* Y3Mg3Rh2Au (P-62m): r²SCAN bulk modulus 83 GPa
* InTaVO6 (C2/c): r2SCAN+U other spins edge below the valence band top 1.31 eV, other spins edge above the conduction band bottom 0.62 eV
* SrMgNi8Sn4 (I422): r²SCAN quadrupole coupling size (Mg) 11.6 MHz, highest NQR line (Mg) 3.49 MHz, field gradient Vzz (Ni) -2.62 ×10²¹ V/m², field gradient's asymmetry (Ni) 0.74, quadrupole coupling size (Ni) 10.2 MHz, highest NQR line (Ni) 5.57 MHz
* Y6CrSi2S14 (P1): r2SCAN shifted to the HSE06 gap refractive index at 589 nm (at 54° from c) 2.60, refractive index at 589 nm (at 23° from b) 2.63, refractive index at 589 nm (at 33° from a) 2.75
* Cr2RuSe4 (P-1): r²SCAN bulk modulus 39 GPa
* AgSbSe2 (Pnma): r2SCAN+rVV10 nearest neighbours (Sb–Se) 2.59 Å, nearest neighbours (Ag–Se) 2.62 Å
* Ta2NbS6 (C2/m): r2SCAN+rVV10 colour CIELAB (L*) 73, colour CIELAB (a*) -7, colour CIELAB (b*) 22, colour CIELAB (C*) 23
* NiRe2O8 (C2/m): r2SCAN+U+rVV10 elastic constant (C11) 71.8 GPa, elastic constant (C12) 25.0 GPa, elastic constant (C13) 2.5 GPa, elastic constant (C22) 120 GPa, elastic constant (C23) 23.4 GPa, elastic constant (C33) 13.3 GPa
* V2O3F (Cmcm): r2SCAN+U shear modulus 74.4 GPa, Young's modulus 190 GPa, Poisson ratio 0.28, density 4.43 g/cm³, hydrostatic bulk modulus 111 GPa, universal anisotropy index 2.7; vs lab value: V2O3F (rutile, P42/mnm): density = 4.57 g/cm³ (X-ray density, X-ray cell)
* CaFeAl9 (P6_3/mmc), 57Fe Mössbauer parameters: r²SCAN isomer shift against α-iron (Fe) 0.01 mm/s, quadrupole splitting (Fe) -0.21 mm/s, field gradient Vzz (Fe) -1.28 ×10²¹ V/m², field gradient's asymmetry (Fe) 0.00
* PbMnCl6 (R-3m): HSE sizes of the largest moments within atomic spheres (Mn) 3.16 μB
* MnCr2VTe6 (R3): r2SCAN+rVV10 states at the Fermi level per eV per atom of its element (Mn 3d) 0.26, states at the Fermi level per eV per atom of its element (Cr 3d) 0.38, states at the Fermi level per eV per atom of its element (V 3d) 1.14, states at the Fermi level per eV per atom of its element (Te 5s) 0.029, states at the Fermi level per eV per atom of its element (Te 5p) 0.37
* RuPO4 (Cmcm): HSE theoretical least direct gap 2.43 eV
* La2IrCu3Ga4 (P-4m2): r²SCAN interband ε2 (3 eV) 8.5, interband ε2 (5 eV) 8.0
* Ba2Zr3S8 (C2/m): r2SCAN+rVV10 electrons per atom (filled shells, Ba 5p) 6.0, band centre from the valence band top (filled shells, Ba 5p) -11.88 eV, electrons per atom (filled shells, Zr 4d) 2.5, electrons per atom (filled shells, S 3p) 4.9, band centre from the valence band top (filled shells, S 3p) -1.83 eV
* CaRh4Sn6 (I-42m): r²SCAN interband ε2 (0.5 eV) 21, interband ε2 (0.75 eV) 19, interband ε2 (1 eV) 14, interband ε2 (1.25 eV) 11, interband ε2 (1.5 eV) 12, interband ε2 (2 eV) 22
* PbInTiBr6 (P1): r2SCAN+U+rVV10 energy above hull 27 meV/atom, density 5.11 g/cm³, formation energy with spin-orbit coupling -1.096 eV/atom
* Gd3CoNi (C2/m): r²SCAN field gradient Vzz (Co) 3.87 ×10²¹ V/m², field gradient's asymmetry (Co) 0.56, quadrupole coupling size (Co) 39.3 MHz, highest NQR line (Co) 8.14 MHz, field gradient Vzz (Ni) -3.24 ×10²¹ V/m², field gradient's asymmetry (Ni) 0.35
* HfRuTe (F-43m): r2SCAN+SOC valence split off energy 0.064 eV, valence spin splitting 9 meV, conduction spin splitting 0.00 meV
* CaLa3S4 (Cmmm): r²SCAN mean Bader charge (Ca) 1.47 e, mean Bader charge (La) 1.60 e, mean Bader charge (S) -1.57 e
* BaYAuTe3 (C2/m): r2SCAN+rVV10 nearest neighbours (Au–Te) 2.72 Å, nearest neighbours (Y–Te) 3.05 Å, nearest neighbours (Ba–Te) 3.35 Å
* Tl3CoCl6 (Cmc2_1): r2SCAN+U+rVV10 mean Bader charge (Tl) 0.84 e, mean Bader charge (Co) 1.23 e, mean Bader charge (Cl) -0.63 e
* La4RuGa3 (Pmm2): r²SCAN mean Bader basin volume (La) 25.8 Å³, mean Bader basin volume (Ru) 26.5 Å³, mean Bader basin volume (Ga) 27.6 Å³
* ZnInON (Pmc21): r²SCAN quadrupole coupling size (In) 204 MHz, highest NQR line (In) 32.7 MHz, field gradient Vzz (O) 2.08 ×10²¹ V/m², field gradient's asymmetry (O) 0.93, quadrupole coupling size (O) 1.29 MHz, highest NQR line (O) 0.344 MHz